Computed values

compound; system; method; remark; E_B(Mo 3d5/2) (E_F = 0, calibrated to one experimental line) [eV]; Mo 3d5/2 binding energy shift relative to the substrate peak [eV]
Mo(110) (clean surface); Mo atom (bonded to 6 C, and to Mo of the surface) of intact adsorbed Mo(CO)6, areal coverage of 0.89 per square nanometer; RPBE ΔSCF on r2SCAN+rVV10 geometries; "its lab check passed, but had no case like this; partly dissociated, with a bond stretched by over 18%; less sure for a transition metal in a compound"; 228.06; 0.17